hexagonal N1 Ta1 [P-6m2], free-standing wire, 0.43 nm across and running along [2-1-10],, 4 atoms per repeat, as Ta2N2; r²SCAN (remark: not checked against measurements; magnetic here, unlike the bulk, perhaps spuriously); excess energy with respect to bulk at 0 K 2.104 eV per atom; excess energy normalized by the nominal surface area at 0 K 3.38 J m⁻²
gas-phase dissociative ionization e⁻ + PH2(tBu) → PH2⁺ + tBu + 2 e⁻; ωB97M-V//ωB97X-D3(BJ) (remark: not checked against measurements); 0 K thermochemical threshold energy 12.47 eV
Al-terminated RuAl(100) with subsurface interstitial O, 1.4 O atoms/nm², most stable site 2.15 to 4.3 Å deep; rev-vdW-DF2; maximal displacement magnitude among host atoms 0.32 Å; strain energy in the host matrix 1.11 eV
cubic diamond (C), phosphorus interstitial defect; HSE; distance between P and its nearest neighbor C in the +1 charge state 1.70 Å; distance between P and its nearest neighbor C in the 0 charge state 1.67 Å; distance between P and its nearest neighbor C in the -1 charge state 1.53 Å
binding of neutral C₅H₈O₂ to [NbO(OH)₃(H₂O)₂] in water yielding [NbO(C₅H₇O₂)(OH)₂(H₂O)] and 2 H₂O, ligand, in any protonation state: acetylacetonate; LC-ωPBE-D3(BJ)/SMD//B3LYP-D4 with no outer waters (remark: not checked against measurements, and ωB97M-V/SMD's mean absolute error on binding constants is 8.1 log units); decadic logarithm of Keq at 25 °C 5.8
Ti₃AlC₂ MAX phase; r2SCAN+SOC (remark: not checked against measurements); AFS (sum of spin-up and spin-down) 15.2 Å⁻²; Fermi velocity averaged over the Fermi surface 4.48 ×10⁵ m/s; g(EF), electronic density of states per atom at the Fermi level 0.293 states/(eV atom)
interstitial H in a stack of orthorhombic Hf0.5Zr0.5O2 between W(001) electrodes with 6.0 more O per nm², 8.5 Å from the electrode's outer plane at interface 2, in the orthorhombic Hf0.5Zr0.5O2, 7.5×10¹³ per cm²; HSE (remark: one site in one model); equilibrium defect charge state at the electrode's Fermi level 1 e; Bader electrons gained by the electrode from the defect 0.39; nearest-neighbour distance of the H atom (H–O) 0.970 Å; QTAIM atomic charge of H 0.58 e
a vacancy of O in free-standing monolayer SnO; dielectric-dependent range-separated hybrid r2SCAN (remark: a further charge may be stable); stable defect charge q (EF = midgap) 0.00 e; maximum stable defect charge q_max 2 e; stable charge state, min. -2 e